Computed values

r²SCAN+U predicts that rhombohedral Ni2FeSbO6 in R3, no. 146 has a shear modulus μ of 85 GPa and a modulus of elasticity in tension of 222 GPa.

DFT-LDA gives tetragonal Zr-Co-Cu compound Zr4CoCu in P4/mcc, no. 124 a shear modulus μ of 23 GPa and a modulus of elasticity in tension of 66 GPa.

r²SCAN+rVV10 gives Bi3AsTe2 in C2/c a shear modulus μ of 14 GPa and a modulus of elasticity in tension of 38 GPa.

r2SCAN meta-GGA predicts that hexagonal Y-Mg-Al compound YMgAl in P-62m, no. 189 has a shear modulus μ of 48 GPa and a modulus of elasticity in tension of 114 GPa.